{"formula": "orthorhombic CrSnAgSe3(110)", "sg": "Cmcm", "case": "10.8-Å-thick slab", "xc": "DFT-PBEsol", "work function Φ [eV]": 4.9}
{"formula": "tetragonal PtCeSi(100)", "sg": "I4_1md", "case": "4.1-Å-thick slab", "xc": "DFT-r2SCAN", "work function Φ [eV]": 2.8}
{"formula": "tetragonal Al5PdCo4(101)", "sg": "P4/mmm", "case": "5.5-Å-thick slab", "xc": "r2SCAN+rVV10", "work function Φ [eV]": 4.1}
{"formula": "monoclinic Al2Zn3Mg2(110)", "sg": "C2/m", "case": "11.1-Å-thick slab", "xc": "OFR2", "work function Φ [eV]": 3.6}
{"formula": "orthorhombic Co2Sc7S2(010)", "sg": "Imm2", "case": "13.5-Å-thick slab", "xc": "HSE12s", "work function Φ [eV]": 3.7}
{"formula": "orthorhombic Si2Te", "sg": "Cmcm", "case": "two-dimensional structure, thickness of 3 layers", "xc": "DFT (LDA)", "work function Φ [eV]": 4.2}
{"formula": "monoclinic Sn2AgNi3Sb(010)", "sg": "Cm", "case": "10.3-Å-thick slab", "xc": "DFT-PBEsol", "work function Φ [eV]": 4.6}
{"formula": "orthorhombic WGe2(001)", "sg": "Pnma", "case": "8.5-Å-thick slab", "xc": "DFT-PBEsol", "work function Φ [eV]": 4.2}
{"formula": "orthorhombic Cu4Pt2Co(100)", "sg": "Immm", "case": "5.3-Å-thick slab", "xc": "DFT-r2SCAN", "work function Φ [eV]": 4.6}
{"formula": "orthorhombic Pt5Mn(100)", "sg": "Cmmm", "case": "7.7-Å-thick slab", "xc": "DFT-PBEsol", "work function Φ [eV]": 5.4}
{"formula": "tetragonal ZnRh4Hf5(101)", "sg": "P4/mmm", "case": "12.9-Å-thick slab", "xc": "DFT-PBEsol", "work function Φ [eV]": 4.3}
{"formula": "Sn4Al", "case": "slab cut parallel to the (001) plane, ~13 Å thick", "xc": "DFT-PBEsol", "work function Φ [eV]": 4.3}
{"formula": "hexagonal PdY2As2(10-10)", "sg": "P6_3mc", "case": "14.7-Å-thick slab", "xc": "vdW-DF-cx", "work function Φ [eV]": 3.2}
{"formula": "rhombohedral BiSn3Te4(10-10)", "sg": "R-3m", "case": "6.6-Å-thick slab", "xc": "DFT-HSE06", "work function Φ [eV]": 4.0}
{"formula": "rhombohedral Sn2Si7C(11-20)", "sg": "R3m", "case": "3.8-Å-thick slab", "xc": "DFT-PBEsol", "work function Φ [eV]": 4.6}
{"formula": "Sc2In3", "sg": "P4/m", "case": "(100) surface, 10.6 Å film", "xc": "r2SCAN+D3(BJ)", "work function Φ [eV]": 3.8}
{"formula": "Zn4Pt2Ba", "case": "slab cut parallel to the (100) plane, approximately 8 Å thick, indexed in the ordered unit cell, with Cd on the outermost Zn sites", "xc": "DFT-r2SCAN", "work function Φ [eV]": 3.8}
{"formula": "AlCo2Ir", "case": "slab cut parallel to the (110) plane, roughly 7 Å in thickness, outermost Al sites occupied by Ga", "xc": "DFT-r2SCAN", "remark": "doubtful", "work function Φ [eV]": 4.7}
{"formula": "hexagonal CuAu3(10-11)", "sg": "P6_3/mmc", "case": "10.1-Å-thick slab", "xc": "WC", "work function Φ [eV]": 4.7}
{"formula": "hexagonal CaBa5(10-10)", "sg": "P-62m", "case": "6.4-Å-thick slab", "xc": "HSE12s", "remark": "doubtful: the cells may differ in a second way, such as a distortion that only some of them made, so their differences needn't come from the stated change", "work function Φ [eV]": 2.4}
{"formula": "tetragonal IrTa(110)", "sg": "P4/mmm", "case": "6.0-Å-thick slab", "xc": "DFT-r2SCAN", "work function Φ [eV]": 4.8}
{"formula": "orthorhombic ZnIr6Ti5(001)", "sg": "Immm", "case": "12.3-Å-thick slab", "xc": "DFT (LDA)", "work function Φ [eV]": 4.3}
{"formula": "Al8W3", "case": "slab cut parallel to the (100) plane, thickness ≈ 13 Å, indexed as {320} in the underlying tetragonal cell, Ti substituted for the outermost Al", "xc": "DFT-r2SCAN", "work function Φ [eV]": 3.5}
{"formula": "Mo2NbSe4Te2", "case": "two-dimensional structure", "xc": "DFT-r2SCAN", "remark": "doubtful: the cell's symmetry or starting geometry may have kept it from a lower structure", "work function Φ [eV]": 5.3}
{"formula": "ScZrSi", "sg": "P4/nmm", "case": "(100) surface, 16.0 Å film", "xc": "DFT-HSE06", "work function Φ [eV]": 3.4}
{"formula": "GaAlSe2", "case": "Bi substituting for Se (next to 3 Ga) in a sheet, 12.5% Bi", "xc": "DFT-r2SCAN", "remark": "doubtful", "work function Φ [eV]": 5.1}
{"formula": "tetragonal Sn2Pd2Y(100)", "sg": "P4/nmm", "case": "8.8-Å-thick slab", "xc": "SG4", "work function Φ [eV]": 4.1}
{"formula": "cubic GaCoFeCr(110)", "sg": "F-43m", "case": "4.0-Å-thick slab", "xc": "DFT-PBEsol", "work function Φ [eV]": 4.9}
{"formula": "tetragonal Ga2Zr2La(100)", "sg": "I4/mmm", "case": "8.5-Å-thick slab", "xc": "MGGAC", "work function Φ [eV]": 3.4}
{"formula": "tetragonal Ni2PtFe3(110)", "sg": "P4/mmm", "case": "7.3-Å-thick slab", "xc": "DFT (LDA)", "work function Φ [eV]": 4.7}
{"formula": "orthorhombic ZnZr2N(100)", "sg": "Cmcm", "case": "8.1-Å-thick slab", "xc": "DFT-PBEsol", "work function Φ [eV]": 3.2}
{"formula": "Ta2MoSi2", "sg": "P4/mbm", "case": "(100) surface, 13.1 Å film", "xc": "DFT-HSE06", "work function Φ [eV]": 4.6}